At the MACE-MPA-0 (machine-learned potential) level, ReRu (Pm-3m) shows a formation energy per atom of 0.55 eV atom⁻¹.

At the PET-OMAD-S (machine-learned potential) level, Nb5As4 (I4/m, #87) shows a formation energy per atom of -0.65 eV atom⁻¹.